According to SCAN, NbPdGe [P-6m2] (on the lattice of HfPdGe) has a mean density of states in a window of roughly ±0.2 eV centred on EF of 0.687 states/eV per atom and a Fermi velocity averaged over the Fermi surface of 2.997 10⁵ m/s.